Calculations on S substituting for Cu at the Σ9 (221)[1-10] symmetric tilt grain boundary in fcc Cu (one S atom per 0.39 nm² of boundary, pulled along its normal at 0 K with the lateral lattice held, 80-site bicrystal 5.1 Å across at its narrowest with boundaries 12 Å apart, strain counted from the clean bicrystal's length, tension positive) with DFT (PBEsol) yield a normal component of stress at 12% extension of 11.1 GPa, a normal component of stress at 15% extension of 10.3 GPa and a normal component of stress at 18% extension of 11.4 GPa.
Calculations on fcc Au with Tl in place of Au at its Σ7 (321)[$\bar{1}$11] symmetric tilt grain boundary (GB coverage of one Tl atom per 0.32 nm², uniaxial strain along the GB normal at 0 K with no lateral strain, 44-site bicrystal supercell, shortest dimension 5.1 Å, 12 Å between GBs, zero strain at the solute-free bicrystal length, positive in tension) with r2SCAN meta-GGA (remark: not fully relaxed; a rearranged structure's, as it has already given way in part) yield a normal component of stress at 21% extension of 4.4 GPa.
Calculations on an ideal, defect-free CsCl-type RhAl lattice (stretched perpendicular to the (111) plane at 0 K, zero lateral and shear strain, smallest unit cell, which cannot slip, positive values tensile) with r2SCAN meta-GGA yield a normal component of stress at 0% extension of 0.0 GPa, a normal component of stress at 3% extension of 9.9 GPa, a normal component of stress at 6% extension of 17.1 GPa, a normal component of stress at 9% extension of 22.2 GPa, a normal component of stress at 12% extension of 25.7 GPa and a normal component of stress at 15% extension of 28.1 GPa.
Calculations on a perfect crystal of bcc Mo (pulled normal to (110) at 0 K with the lateral lattice held and no shear, in its smallest cell, which allows no slip, tension positive) with RPBE yield a normal component of stress at 30% extension of 40.8 GPa, a normal component of stress at 33% extension of 40.2 GPa and a normal component of stress at 36% extension of 39.3 GPa.
With RPBE, we obtain for the (11$\bar{2}$1) symmetric tilt boundary of hcp titanium with tilt axis [1$\bar{1}$00] (stretched perpendicular to the GB plane at 0 K, in-plane lattice parameters fixed, bicrystal of 36 sites, 5.1 Å minimum width, GBs 13 Å apart, energy cutoff of 450 eV, strain measured from the undoped bicrystal length, tension taken as positive) (remark: a lower structure of the boundary may exist; the cell's two boundaries interact) a normal component of stress at 18% extension of 14.5 GPa, a normal component of stress at 21% extension of 15.3 GPa, a normal component of stress at 24% extension of 15.9 GPa, a normal component of stress at 25.5% extension of 16.1 GPa, a normal component of stress at 26.25% extension of 14.9 GPa and a normal component of stress at 27% extension of 15.1 GPa.